Task: estimate the PBEsol result for ZnHg2Cd3Te6 (#8) (+1.5% equibiaxial strain in (001)).
Answer: atomic volume 33.8 A^3/atom